First-principles data

With r2SCAN, we obtain for the (1 1 1) surface plane of AuAg3In8 intermetallic (Pm-3m) (slab thickness = 11.4 Å) a ⟨dNN⟩ of 2.835 angstrom, a film thickness measured between the outermost atomic centers of 9.416 angstrom and a smallest interatomic separation of 2.812 angstrom.